Li5 S5 Ta1 (space group C2/m, No. 12) was studied in MACE-MPA-0 (machine-learned potential), where its lowest zone-center optical phonon frequency (negative if imaginary) equals -86.62 cm^-1.

Mo1 N4 Nb1 Ti2 (space group P3m1, No. 156) was studied in SevenNet-l3i5 (machine-learned potential), where its lowest zone-center optical phonon frequency (negative if imaginary) equals 78.45 cm^-1.

Within MACE-MPA-0 (machine-learned potential), ordered PdGe0.5Si0.5 (space group Pmc21, No. 26) is found to have a lowest zone-center optical phonon frequency (negative if imaginary) of 78.52 cm^-1.

LiBiO3 (lithium bismuthate) (space group R-3, No. 148) was studied in r2SCAN meta-GGA, where its lowest zone-center optical phonon frequency (negative if imaginary) equals 90.76 cm^-1, its average high-frequency dielectric constant equals 4.476 and its directionally averaged long-wavelength refractive index equals 2.116.

Cr1 O6 Sr2 Ti1 (space group P4/mmm, No. 123) was studied in SevenNet-0 (machine-learned potential), where its lowest zone-center optical phonon frequency (negative if imaginary) equals -195.2 cm^-1.

Within PET-OMAD-S (machine-learned potential), ordered AlP0.8As0.2 (space group I-4, No. 82) is found to have a lowest zone-center optical phonon frequency (negative if imaginary) of 128.4 cm^-1.

Within PET-OMat-S (machine-learned potential), P2 Pb3 Pt1 (space group P1, No. 1) is found to have a lowest zone-center optical phonon frequency (negative if imaginary) of 28.04 cm^-1.

ordered Hf0.5Zr0.5O2 (space group P21/m, No. 11) was studied in GGA-PBEsol, where its lowest zone-center optical phonon frequency (negative if imaginary) equals 20.36 cm^-1, its average high-frequency dielectric constant equals 3.145 and its directionally averaged long-wavelength refractive index equals 1.774.

Within PET-OMat-S (machine-learned potential), Al2 Ga1 Mn2 Si1 (space group P4mm, No. 99) is found to have a lowest zone-center optical phonon frequency (negative if imaginary) of 139.6 cm^-1.

Within GGA-PBE, Cd2SSe (space group P3m1) is found to have a lowest zone-center optical phonon frequency (negative if imaginary) of 37.96 cm^-1.

Within GGA-PBEsol, Mo1 Ta1 W2 (space group F-43m, No. 216) (at the lattice parameters of TaNbW2) is found to have a lowest zone-center optical phonon frequency (negative if imaginary) of 163.3 cm^-1.

PrRh3C2 (space group P6/mmm) was studied in PET-OMat-S (machine-learned potential), where its lowest zone-center optical phonon frequency (negative if imaginary) equals -61.31 cm^-1.

Within GGA-PBEsol, Al2 Ru1 (space group I4/mmm, No. 139) (biaxially strained by +1% in the (001) plane) is found to have a lowest zone-center optical phonon frequency (negative if imaginary) of 249.2 cm^-1.

Within SevenNet-l3i5 (machine-learned potential), Ba1 Nb1 O6 Pb1 Zr1 (space group Pmm2, No. 25) is found to have a lowest zone-center optical phonon frequency (negative if imaginary) of -65.75 cm^-1.

Within SevenNet-l3i5 (machine-learned potential), Cu1 Hf1 In1 O6 Ti1 (space group R3, No. 146) is found to have a lowest zone-center optical phonon frequency (negative if imaginary) of 81.82 cm^-1.

Within GGA-PBE, Cu1 Hf1 N2 (space group P3m1, No. 156) is found to have a lowest zone-center optical phonon frequency (negative if imaginary) of 83.01 cm^-1.

Within DFT-LDA, ordered LiCl0.5I0.5 (space group R-3m, No. 166) (-3.6% biaxial strain parallel to (10-10), zero out-of-plane strain) is found to have a lowest zone-center optical phonon frequency (negative if imaginary) of 92.96 cm^-1 and an average high-frequency dielectric constant of 4.120.

In1 O4 Sc1 Zn1 (space group R3m, No. 160) was studied in GGA-PBEsol, where its lowest zone-center optical phonon frequency (negative if imaginary) equals 79.98 cm^-1.

Ge2 Si1 (space group I-4m2, No. 119) was studied in r2SCAN meta-GGA, where its lowest zone-center optical phonon frequency (negative if imaginary) equals 91.47 cm^-1.

HfGeSi2O8 (space group Cmm2) was studied in MACE-MPA-0 (machine-learned potential), where its lowest zone-center optical phonon frequency (negative if imaginary) equals 112.6 cm^-1.

ordered MgS0.25Te0.75 (space group P-4m2, No. 115) (biaxially strained by -0.75% in the (001) plane) was studied in optB88-vdW, where its lowest zone-center optical phonon frequency (negative if imaginary) equals 52.92 cm^-1.

Within PET-OMat-S (machine-learned potential), CoNi4Cu5 (space group P-6m2) is found to have a lowest zone-center optical phonon frequency (negative if imaginary) of 37.53 cm^-1.

Mo1 S4 Zr1 (space group P-6m2, No. 187) (biaxially strained by -1.6% in the (0001) plane) was studied in DFT-LDA, where its lowest zone-center optical phonon frequency (negative if imaginary) equals 25.97 cm^-1.

Within PET-MAD-S 1.6 (machine-learned potential), Al5InGa2Sb2As6 (space group Pm) is found to have a lowest zone-center optical phonon frequency (negative if imaginary) of 40.70 cm^-1.